Q: What does DFT (r2SCAN) give for Ni₃S (nickel sulfide) (#63) (+3% biaxial strain in the (001) plane)?
A: The lattice constant a is 6.866 Å, the lattice constant b is 5.088 Å, the lattice constant c is 5.322 Å, the density is 7.436 g/cm³, the mean distance to the nearest neighbour is 2.163 Å and the shortest distance from Ni to its first shell of neighbours is 2.123 Å.

Q: What does DFT (r2SCAN) give for InGaNAs (#31)?
A: The lattice constant a is 3.760 Å, the lattice constant b is 6.446 Å, the lattice constant c is 6.180 Å, the density is 6.063 g/cm³, the mean distance to the nearest neighbour is 2.127 Å and the mean distance from N to its nearest neighbour is 1.942 Å.

Q: What does r2SCAN+D3(BJ) give for 1T-tantalum disulfide?
A: The lattice constant a is 3.363 Å, the lattice constant c is 5.926 Å, the density is 7.012 g/cm³, the mean distance to the nearest neighbour is 2.464 Å, the shortest distance from S to its first shell of neighbours is 2.464 Å and the longest distance from S to its first shell of neighbours is 2.464 Å.
As measured, it has a = 3.36, c = 5.9 Å (octahedral coordination) and a density of 7.1 g/cm³ (1s, pycnometry).

Q: What does DFT (r2SCAN) give for Y₂ScInN₄ (yttrium scandium indium nitride) (#123) (-1.5% biaxial strain in the (001) plane)?
A: The lattice constant a is 4.697 Å, the lattice constant c is 4.789 Å, the density is 6.187 g/cm³, the mean distance to the nearest neighbour is 2.348 Å, the shortest distance from Y to its first shell of neighbours is 2.348 Å and the longest distance from Y to its first shell of neighbours is 2.395 Å.